Simulation summary

Crystal & Space group & System & Functional & Remark & Result \\
\hline
C14H16Cl2N2O6 & P-1, no. 2 & under biaxial strain of -2.4% in the (100) plane & HSE06+D3(BJ) & - & theoretical band-gap energy 2.5 eV \\
Zr3S2Se2Te2 & P-3m1, no. 164 & ε_biax = +2% in the (0001) plane, all other strains zero & BEEF-vdW & - & strain energy E_s 6.388 meV per atom; average of the two in-plane principal stresses (tension taken as positive) 1.817 GPa \\
ScInN2 & P3m1, no. 156 & under uniaxial strain of -3.6% in the [0001] direction & r²SCAN+rVV10 & - & hole effective mass (harmonic mean over directions) 0.560 m₀ \\
TaNbMo2 & Pmmm, no. 47 & under biaxial strain of -2% in the (010) plane & hybrid DFT (HSE06) & - & average volume per atom 16 Å³/atom \\
Cu3Au-type PtNi3 & - & NM calculation & GW (G0W0@PBEsol) & - & electronic density of states near the Fermi level (within about 0.4 eV) 2.263 states/eV per atom \\
Ba2BiBr & R-3m, no. 166 & ε_biax = -3% in the (0001) plane, all other strains zero & DD-RSH-CAM & - & theoretical band-gap energy 1.3 eV \\
In2Al4P5Sb & P3m1, no. 156 & - & hybrid DFT (HSE06) & - & average volume per atom 23 Å³/atom \\
PbCd4Se5 & Imm2 & -4.5% uniaxial strain along [001] & DFT (r2SCAN) & doubtful & hole effective mass (harmonic mean over directions) 3.652 m₀ \\
Sr5N2Se2 & C2/m, no. 12 & under 4 GPa & DFT-PBEsol & - & theoretical band-gap energy 0.8 eV \\
Ru7Co & P-6m2, no. 187 & - & MACE-MPA-0 (machine-learned potential) & - & average volume per atom 14 Å³/atom \\
TaAs & I4_1md, no. 109 & under uniaxial strain of +2% in the [100] direction & DFT-PBEsol & - & average volume per atom 17 Å³/atom \\
ZrTa2Ti3Ge2Si & Amm2 & - & MACE-MPA-0 (machine-learned potential) & without LO-TO splitting & highest Γ-point phonon frequency 420 cm-1 \\